Computed values

When the reaction Ni(CH2CHCH)* → Ni* + CH2CHCH* on Al/Ni-terminated NiAl(110) precovered with 6.4 Al(CH3) per nm² (0.94 nm² surface supercell) is calculated with rev-vdW-DF2 (remark: this method missed its lab check on clean surfaces' barriers; the layer rearranges into a higher form than its reference, and a lower one may exist; an adsorbed state may be short-lived; the barrier may be far too high, as the path may not begin at the reactant's lowest pose; the saddle has no imaginary mode on a rigid slab; the barrier may be too low, as DFT didn't follow the whole path), the activation energy (E_a) relative to the adsorbed reactant state is 1.02 eV and the reverse activation barrier from the separately adsorbed products is 1.33 eV. When the dissociation of adsorbed cyclo[C(CH2CH3)(O)CHCHCHCH] into adsorbed EtCp and adsorbed O on the Ir(111) surface is calculated with r²SCAN+rVV10//rev-vdW-DF2 (remark: the same calculation in rev-vdW-DF2 missed its lab check), the activation energy (E_a) relative to the adsorbed reactant state is 0.90 eV. We ran rev-vdW-DF2 on the cleavage reaction N2H4(a) → 2 NH2(a) on the NH-covered Mo(110) facet (7.1 NH per square nanometre) (1.12 nm² surface supercell) (remark: this method missed its lab check on clean surfaces' barriers; the layer has a lower arrangement that the search missed; the search may have missed a lower arrangement of the layer) and found that its activation energy (E_a) relative to the adsorbed reactant state is 0.29 eV, its reverse activation barrier from the separately adsorbed products is 3.17 eV and its coverage-induced shift of the transition-state energy from its clean-surface value, both relative to the gas phase is 0.68 eV. When *RuOF → *RuO + *F on Ru(0001) predosed with oxygen to 7.9 atoms nm⁻² (1.02 nm² surface supercell) is calculated with r²SCAN+rVV10//rev-vdW-DF2 (remark: the same calculation in rev-vdW-DF2 missed its lab check on clean surfaces' barriers; the barrier may be too high, as the path starts above the reactants' lowest state), the activation energy (E_a) relative to the adsorbed reactant state is 1.37 eV, the reverse activation barrier from the separately adsorbed products is 0.28 eV and the coverage-induced shift of the transition-state energy from its clean-surface value, both relative to the gas phase is 1.88 eV. We ran rev-vdW-DF2 on C2H4(ads) → 2 CH2(ads) on Rh(211) (remark: this method missed its lab check) and found that its activation energy (E_a) relative to the adsorbed reactant state is 1.12 eV and its transition-state energy referenced to the vapor-phase reactant is -0.51 eV. When the reaction SiH2I2* → SiHI2* + H* on Si-terminated tetragonal MoSi2(112) precovered with 16.9 Si per nm² (1.24 nm² cell) is calculated with r²SCAN+rVV10//rev-vdW-DF2 (remark: the same calculation in rev-vdW-DF2 missed its lab check on clean surfaces' barriers; the surface itself rearranges; the layer rearranges into a lower form than its reference; the layer has a lower arrangement that the search missed; counts from the reactant's rearranged layer; a lower path, on which other bonds change too, may exist), the activation energy (E_a) relative to the adsorbed reactant state is 0.35 eV and the reverse activation barrier from the separately adsorbed products is 1.96 eV. We ran optB88-vdW//rev-vdW-DF2 on the surface reaction SiCl2I2_ads → SiCl2I_ads + I_ads on C54-type TiSi2(131) terminated by both Si and Ti atoms (axis convention a < b < c) (remark: the same calculation in rev-vdW-DF2 missed its lab check; an adsorbate has partly split; it probably has a faster way to split) and found that its activation energy (E_a) relative to the adsorbed reactant state is 0.00 eV. When H transfer to the surface, AlH2(N(CH3)3)* → AlH(N(CH3)3)* + H*, on Cu(111) is calculated with rev-vdW-DF2 (remark: this method missed its lab check), the activation energy (E_a) relative to the adsorbed reactant state is 0.13 eV.